CdInGaSe2Te2 [C2], -2.4% uniaxial strain along [001] by PBEsol => min. optical phonon freq. at Γ (imag. as negative) 47.60 cm-1